When the reaction [C4H9S]* + Ru(tmm)(CO)3 → [C4H9S]Ru(tmm)(CO)2* + CO (Ru(tmm)(CO)3 = tricarbonyl(trimethylenemethane)ruthenium) at a full inhibitor layer of butanethiol (bound by BuSH → C4H9S* + H*; 0.8 per nm²) on bare noncrystalline HfO$_{2}$ (1.19 nm² cell, gas at 10 Pa) is calculated with transition-state theory on r²SCAN+rVV10 (remark: not checked against measurements; an unconfirmed saddle; one patch of a glass that a learned potential made; with estimated vibrations), the lg(r$_{net}$ / s⁻¹) per site, competing pathways excluded, T = 150 °C is -8.5, the lg(r$_{net}$ / s⁻¹) per site, competing pathways excluded, T = 250 °C is -6.4 and the lg(r$_{net}$ / s⁻¹) per site, competing pathways excluded, T = 350 °C is -5.3.